Calculated properties

formula, space group, system, method, result
orthorhombic ScHfPt4Si2, Amm2, "Ge(Si) defect (next to 3 Hf and 6 Pt), 25% Ge doping", DFT-r2SCAN, density of states within about 0.4 eV of the Fermi level 0.315 states/eV per atom
AlB2-type VB2, P6/mmm, "Ru substituting for V, 1 in 8", BEEF-vdW, density of states within about 0.4 eV of the Fermi level 0.463 states/eV per atom
Mg2FeCo3, R-3m, "neutral Fe vacancy, 24-atom cell", rev-vdW-DF2, density of states within about 0.4 eV of the Fermi level 1.106 states/eV per atom; spin polarisation near the Fermi level -51.02 %; net spin moment of the cell 22.83 μB; largest spin moment on one atom 2.392 μB
tetragonal Sr2Au3Zn4Al, P-4m2, -, DFT-r2SCAN, density of states within about 0.4 eV of the Fermi level 0.422 states/eV per atom